DFT results

r²SCAN predicts that the (110) surface of Be7Cd8ZnSi16As32 (I-4) has a surface energy γ of 0.7 J/m².

r2SCANh predicts that Ga35AlN36 (P3m1) has a magnetic moment per atom of 0.0 μB per atom.

r²SCAN gives an isolated B impurity in ZnTi3N2 (P6_3/mmc) a N-site substitutional solution enthalpy of B of -0.88 eV, an enthalpy of solution of B substituting for N at the solubility limit of 0.53 eV and a B_N defect relaxation volume ΔV_rel of 3.2 Å^3.

r²SCAN gives NbRu6Al5 (Immm) a B0 of 229 GPa.

r²SCAN predicts that RbNaSmNbO5 (P4/nmm) has an OH adsorption free energy of 1.06 eV, a η_OER of 1.26 V, a ΔG(OH* → O*) of 2.49 eV and an absolute deviation of ΔG_O − ΔG_OH from 1.6 eV of 0.89 eV.

r²SCAN predicts that Y6Al3O (Cmc2_1) has an atomic volume of 26 A^3/atom.

derived from a search for surface states (r2SCAN+rVV10) gives Mg2Sn2As3P (C2) (remark: may differ on a face or cut of like energy) a surface band gap as a percentage of the bulk gap at the semi-local level of 85 %.

r²SCAN gives the point defect V_Nb (q = 0) in NbPt2Zn (P4/mmm) a total magnetic moment change ΔM upon vacancy formation of 0.00 μ_B.

r2SCAN+rVV10, against HSE06's band edges predicts that the point defect Ge_S in HgCd2S3 (Cc) has a donor level below the CBM of 0.51 eV, an acceptor level position above Ev of 1.24 eV, a depth ΔE of the deepest defect level from the closer of Ec and Ev of 0.51 eV, a peak emission energy Eem of the defect of 0.00 eV and a classical energy barrier to non-radiative capture at the defect of 0.01 eV.

r²SCAN gives La3Co2B2N3 (I4/mmm) a shear modulus of 74 GPa and an elastic modulus (E) of 193 GPa.

r²SCAN gives a neutral O vacancy in Cu2GaAlO4 (P-3m1) (O-rich) a defect formation energy of 5.0 eV.

RPBE gives the Pd3B(010) surface (Pnma) (remark: on (010), nearest to B and Pd, at a higher saddle than the lowest, with the bond at 1.30 Å) a RPBE energy of the O2 dissociation transition state relative to the gas-phase molecule and clean surface of 0.52 eV.

the study of adsorption in HSE06 (starting from r2SCAN's structures) gives the Ti9C2N4(10-12) surface (P-3c1) a HSE06 adsorption energy of H of -1.23 eV, a HSE06 adsorption energy of N of -2.16 eV and a difference in adsorption energies (H minus N) at the HSE06 level of 0.93 eV.

r²SCAN predicts that YSc2N3 (P-3m1) has an atomic volume of 12 A^3/atom.

r²SCAN gives TbNiBi (F-43m) a shear modulus of 55 GPa and an elastic modulus (E) of 137 GPa.

r²SCAN predicts that MgFeGaO4 (P4_122) has a density ρ of 4.92 g/cm^3, a decomposition energy ΔEd (compound minus competing phases) of 27 meV/atom and a cohesive energy of the solid of 5.13 eV per atom.

r2SCAN+rVV10 gives zinc-blende InBi a B0 of 38 GPa.

HSE predicts that β-SnB4O7 has a HSE06 conduction-band complexity factor of 1, a HSE06 conduction-band effective mass in the light-mass direction of 0.60 m0, a HSE06 electron effective mass along the heaviest direction of 0.72 m0, a minimum vertical separation between the two lowest conduction bands near the CBM (HSE06) of 0.89 eV, an assured HSE06 conduction-band complexity factor of 1 and an assured conduction-band density of states effective mass at the HSE06 level of 0.64 m0.

r2SCAN+rVV10 gives the La3Nd2Sn4(20-1) surface (P2_1/c) a surface energy γ of 1.1 J/m².

r²SCAN gives Pt2CdH2 (I4/mmm) a magnetic moment per atom of 0.0 μB per atom.

HSE gives La2O2Te (I4/mmm) a computed minimum vertical gap between the valence and conduction bands of 3.06 eV, a computed band-gap energy (incl. SOC) of 2.58 eV, a density ρ of 6.52 g/cm^3 and a decomposition energy ΔEd (compound minus competing phases) of -206 meV/atom.

r2SCAN+rVV10 predicts that the (11-23) surface of Rb2Zn3F8 (R-3m) has a surface energy γ of 0.5 J/m².

the study of a defect (r2SCAN+rVV10, against HSE06's band edges, with one trapped carrier's self-interaction removed) predicts that the point defect K_Ba in Ba3SiS5 (Pnma) has an energy of formation of the defect with the Fermi energy at the gap centre, in the growth limit that favours it of -0.68 eV.

r²SCAN predicts that the point defect C_i in Ti4GaN2 (Cmcm) has an Eb of one added C atom of -1.30 eV, a ΔV on adding one C atom of 6.8 Å^3 and a Δμ_tot of the cell upon incorporation of a single C atom of 0.00 μ_B.

GGA-PBEsol gives the Zr5NiSb3(21-30) surface (P6_3/mcm) (no spin) a work function of 4.1 eV.

r²SCAN gives Al48HfGe11O96 (C2/m) a magnetic moment per atom of 0.0 μB per atom.

r²SCAN gives Mg2Si5N8 (P2_1) an atomic volume of 11 A^3/atom.

band alignment in G0W0 (on r2SCAN's bands) gives the (20-1) surface of SiO2 (Cm) (remark: from the mean of two faces 0.6 eV apart) an ionisation energy of the most stable surface (G₀W₀) of 11.59 eV and a G0W0 electron affinity of the most stable surface of 1.76 eV. Experiment gives SiO2 (amorphous) an ionisation energy of 9.4 eV. Experiment gives SiO2 (phase not stated) an electron affinity of 0.9 eV.

r²SCAN gives ordered Mg0.5Hg0.5Se (Pmn2_1) a formation energy of -0.9 eV per atom.

r2SCAN+rVV10 gives the CaCdSb2(401) surface (Pnma) a surface energy γ of 0.6 J/m².

r²SCAN predicts that TiGe2O6 (C2/c) has a magnetic moment per atom of 0.0 μB per atom.

r²SCAN gives the Ni4PdPt3(001) surface (P4mm) a r2SCAN E_ads(H2, molecular) of -0.20 eV.